Simulation summary

Within PW6B95-D3(BJ)//ωB97X-D3(BJ), the gas-phase reaction Al(CH3CH(CH3)O)(CH3)2 + SiH3NHSiH3 → Al(N(SiH3)2)(CH3)2 + CH3CH(CH3)OH (second reactant: a molecular model of an imide bridge; surface modeled: silicon nitride) (remark: not checked against measurements) is found to have a ΔHr(T = 298 K) of 29.6 kJ/mol.

Within r2SCAN, a Ga atom (bonded to 4 O; 3.56 Å from the defect) at interstitial H (charge -1; as a hydroxyl; nearest metals Zn at 2.5 Å, Zn at 2.5 Å, Zn at 3.2 Å, Ga at 3.6 Å and In at 3.6 Å) in amorphous InGaZnO4 of low density (4.75 g/cm³) (remark: such values missed their lab check; a learned potential made the glass; metals trap two of the electrons, and in HSE06 such forms are almost never as stable as charge +1; the sign means little, as η is near 1) is found to have a gallium-71 quadrupolar coupling C_Q of -13.6 MHz and an EFG tensor asymmetry of 0.98.

The point defect Ge(Mo) in MoSi₂ [I4/mmm, tetragonal] was studied in RPBE on r²SCAN geometries (remark: not checked against measurements; may not be converged with the cell's size), where its dissolution energy of Ge with elemental bulk Ge and Mo as reference states equals 5.48 eV.

An O atom (bonded to 1 In, 1 Ga and 2 Zn; 2.95 Å from the defect) at an O vacancy holding one H (charge +1; as H on metal; the missing O was bonded to 1 In, 1 Ga and 1 Zn; nearest metals Ga at 2.0 Å, Zn at 2.3 Å, In at 2.7 Å, Zn at 3.3 Å and Zn at 3.5 Å) in a-InGaZnO (In:Ga:Zn = 1:3:6) was studied in r2SCAN (remark: not checked against measurements; a learned potential made the glass; includes a lasting rearrangement of the glass; without the cell's charged background, about 0.2 eV higher per unit of positive charge; with the core hole its sign may differ), where its ΔEB(O 1s, initial state) with respect to the pristine-film O average equals 0.27 eV and its initial-state O 1s core-level shift (CLS) from the same atom's binding energy in the pristine structure equals 0.27 eV.

Mo(NMe2)4 adsorbed on bare Mo(110) (adsorbed as the whole molecule, 0.89 per square nanometre) was studied in r²SCAN+rVV10 (remark: partly dissociated, with a bond stretched by over 18%), where its surface preparation energy (distortion to the adsorption geometry) equals 0.49 eV, its distortion energy of the adsorbate, E_dist,ads equals 5.73 eV, its E_int between the deformed adsorbate and surface equals -10.50 eV and its nonlocal dispersion contribution to the adsorption energy equals -1.49 eV.

Within r²SCAN+rVV10, a surface O atom (bonded to Si, and to Mg of the adsorbate; 0.3 Å below the adsorbate-free surface's top heavy atom) beside the adsorbed product of the step O-Mg(C5H5)* + NH3 → O-Mg(NH2)* + CpH (earlier: MgCp2 binds at O-H and loses Cp as CpH) on α-cristobalite SiO2(101) with 4.9 single silanols per nm² (coverage 0.61 per nm²) (remark: the product may have lower forms) is found to have a bonded O–Si distance of 1.59 Å and an interatomic distance of the O-Mg bond (substrate to adsorbate) of 1.88 Å.

CH₂CH₂I* → CH₂CHI* + H* on Ir(111) was studied in rev-vdW-DF2, where its C-H bond length in the transition state (breaking bond) equals 1.86 Å, its TS imaginary mode frequency with a frozen slab (absolute value) equals 529 cm-1, its q_Bader(ads) at the TS equals 0.17 e and its zero-point energy correction to the forward activation energy equals -0.19 eV.

Within B3LYP-D4/C-PCM with no outer waters, the uncharged aqueous species [MoO₂(OH)₂(H₂O)] (distorted trigonal bipyramidal, singlet) is found to have a Mo–O(oxo) bond distance of 1.703 Å, a molybdenum–hydroxide bond length of 1.897 Å and a r(Mo–O_water) of 2.483 Å.

Within r²SCAN with a full core hole, an O atom (neighbours Zn at 1.97 Å (which has 4 O), Zn at 2.08 Å (5 O), In at 2.12 Å (5 O), In at 2.21 Å (6 O)) in a-InGaZnO (In:Ga:Zn = 4:1:1) (melt-quench model no. 4, without defects, 1 eV smearing, energy calibration from the experimental ZnO peak position) (remark: not checked against measurements; a learned potential made the glass) is found to have an O K-edge XAS peak cross-section (1st of 2 peaks) of 1.02 Mb and a cross section at the 2nd of 2 maxima in the O K-edge NEXAFS of 1.04 Mb.

Within rev-vdW-DF2, a layer of adsorbed CN on Si-terminated HfSi(210) (lattice parameters b < c < a) (lateral cell area: 1.07 nm²) (remark: not checked against measurements) is found to have an integral formation energy per adsorbate at 0.9 nm⁻² coverage, vs. CH₄(g), NH₃(g) and H₂(g) of 1.80 eV, an integral formation energy per adsorbate at 1.9 nm⁻² coverage, vs. CH₄(g), NH₃(g) and H₂(g) of 1.97 eV, an integral formation energy per adsorbate at 3.7 nm⁻² coverage, vs. CH₄(g), NH₃(g) and H₂(g) of 2.01 eV, an integral formation energy per adsorbate at 5.6 nm⁻² coverage, vs. CH₄(g), NH₃(g) and H₂(g) of 2.13 eV and an integral formation energy per adsorbate at 13.1 nm⁻² coverage, vs. CH₄(g), NH₃(g) and H₂(g) of 3.25 eV.

an extra Ag atom in amorphous Na2Si2O5 (charge +1, mean over cells) was studied in r2SCAN (remark: not checked against measurements; a learned potential made the glass), where its migration barrier over 10 Å from the lowest-energy site equals 1.11 eV.

wurtzite AlN with Mg on 4.17% of the cation sites and V on 2.08% of the cation sites (stress-free, one quasi-random Al45Mg2VN48 cell, single domain) was studied in r2SCAN (remark: the same calculation in r2SCAN+rVV10 missed its lab check), where its piezoelectric tensor component d33 equals 5.5 pm/V, its piezoelectric tensor component d31 equals -2.2 pm/V, its piezoelectric tensor component d15 equals -2.4 pm/V and its d33,f (clamped film, along c) equals 4.19 pm/V.

the gas-phase dissociative electron attachment e⁻ + Si(OH)(OtBu) → Si(OtBu)⁻ + OH was studied in r²SCAN-D4//ωB97X-D3(BJ) (remark: not checked against measurements), where its thermochemical onset at 0 K equals 4.56 eV.

Within HISS, the Nᵢ–Hᵢ center in 4H-SiC (N↑ − N↓ equivalent to 1 μB at q = +1 and 0 μB at q = 0) (remark: such barriers missed their lab check, and real ones can be far lower) is found to have a Marcus barrier for electron capture in charge state +1 of 2.38 eV, a classical hole capture barrier at charge 0 from the configuration coordinate diagram of 0.03 eV and a Marcus barrier for hole capture in charge state 0 of 0.03 eV.

A surface Ru atom (bonded to 6 Al and 4 Ru, and to 2 C of the adsorbate; 0.2 Å above the adsorbate-free surface's top heavy atom) beside intact adsorbed C2H4 on bare RuAl(110) (coverage 1.00 per nm²) was studied in RPBE ΔSCF on r²SCAN+rVV10 geometries (remark: its lab check passed, but had no case like this; its calibration, in a metal, may not carry over), where its Ru 3d5/2 core-level binding energy relative to EF (calibrated against one experimental peak) equals 279.05 eV.

H_i defect in amorphous In-Ga-Zn oxide, cation ratio In:Ga:Zn = 3:1:1 (site-averaged value) was studied in HSE06 (remark: a learned potential made the glass; not checked against measurements), where its lowest single-hop barrier for proton transfer to another O, charge +1 equals 0.62 eV.

Within PBEsol, Sn-substituted Pca2₁ Hf₀.₅Zr₀.₅O₂, 6.25% of cation sites (fully relaxed, one Hf₁₅Zr₁₅Sn₂O₆₄ special quasirandom structure (SQS), single-domain, x_1 along the long axis and x_3 along P, with P referenced to fluorite) (remark: not checked against measurements) is found to have an e33 piezoelectric coefficient of -1.68 C/m2, an e31 piezoelectric coefficient of -2.04 C/m2, an e32 piezoelectric coefficient of -1.71 C/m2, an e15 piezoelectric coefficient of -0.32 C/m2 and an e24 piezoelectric coefficient of 0.63 C/m2.

Cu at the Σ7 (21-30)[0001] symmetric tilt grain boundary in hcp Ru (1.64 solute atoms per nm²) was studied in PBEsol (remark: the same calculation in r2SCAN missed its lab check), where its energy change on moving the solute from its most stable bulk Ru site to the most stable segregation site (negative if bound) equals -0.75 eV.

W on an outer site of N in free-standing monolayer WSi2N4 was studied in HSE06 (remark: such values missed their lab check), where its acceptor ionization energy (1−/0) equals 1.71 eV, its (1−/0) thermodynamic transition level below the conduction band edge equals 0.92 eV and its ε(0/-1) − E_vac equals -3.77 eV.

Within r²SCAN molecular dynamics, a recoiling Al atom in AlN [P63mc] (wurtzite structure, bonded to 4 N, 192-atom cell at 0 K, kicked along [-0.51 0.89 -0.38 -1], 42° from pointing at a bonded neighbour, on a line that passes 0.5 Å from the N atom 4.3 Å ahead, one trajectory after a recoil of 51.4 eV) is found to have a time of maximum potential energy of 69.0 fs, a PKA displacement at the potential energy maximum of 4.86 Å, a d_min(Al–Al) reached in the cell of 1.66 Å, a minimum Al–N distance reached in the cell of 1.41 Å and a d_min(N–N) reached in the cell of 2.38 Å.

Within ωB97M-V//ωB97X-D3(BJ), the gas-phase dissociation SnMeI3⁺ → SnI3 + CH3⁺ (remark: not checked against measurements) is found to have a ΔE of dissociation at 0 K of 3.43 eV.

the gas-phase reaction SiMe3(NHMe) → SiMe3 + NHMe was studied in a collision-limit estimate on PBE0-D3(BJ) (remark: not checked against measurements), where its upper-limit estimate of log10(k∞ / s⁻¹) at T = 200 °C equals -25.5, its upper-limit estimate of log10(k∞ / s⁻¹) at T = 300 °C equals -17.8 and its upper-limit estimate of log10(k∞ / s⁻¹) at T = 400 °C equals -12.4.

Within transition-state theory on rev-vdW-DF2//r²SCAN+rVV10, the reaction 2 CH3S* → (CH3S)2 at a full inhibitor layer of methanethiol (bound by MeSH → CH3S* + ½ H2; 6.1 per nm²) on clean Cu(111) surface (slab cell with a surface area of 1.48 nm²) (remark: r2SCAN+rVV10 missed its lab check on layers' densities and losses; with estimated vibrations) is found to have an Arrhenius parameter Ea for the forward rate constant at 250 °C of 1.47 eV, a log10 of the first-order rate constant of the forward reaction in s⁻¹ at 250 °C of -1.3, a base-10 logarithm of the reverse rate coefficient in s⁻¹ at 250 °C of 12.8, an Ea,des of the gaseous product at 250 °C (Arrhenius) of 0.74 eV and a decadic logarithm of the rate constant for release of the gaseous product from the surface in s⁻¹ at 250 °C of 10.7.

substitutional Br at a top-layer Si site of the Si-terminated IrSi(011) surface (lattice parameters b < a < c, Br moves off the lattice site on relaxation) was studied in RPBE on rescaled rev-vdW-DF2 geometries (remark: the same calculation in rev-vdW-DF2 missed its lab check on pure metals; reference state: a whole plane shifted sideways, so it may depend on the slab's size), where its energy of segregation from the corresponding site 4.5 Å deep to this site (negative if favorable) equals -3.09 eV.